Computed values

We ran HSE06 ΔSCF on r2SCAN geometries on the v(F)-v(F) associate in fluorite calcium difluoride (charge 0, atom: Ca with 6 F at 2.34 to 2.35 Å, 2.4 Å from the defect) (remark: such values missed their lab check, which had only other elements) and found that its Ca 2p core-level shift relative to the perfect crystal is -1.77 eV.
We ran HSE06 ΔSCF on r2SCAN geometries on the Ge(Y)-Ca(Y) associate in cubic yttrium(III) oxide (Ia-3, cubic) (charge 0, on the Y site with 6 O at 2.25 to 2.33 Å, atom: Ca with 6 O at 2.27 to 2.62 Å, part of the defect) (remark: such values missed their lab check, which had only other elements) and found that its Ca 2p XPS chemical shift vs. Ca on the Y site (q = -1) is 0.50 eV.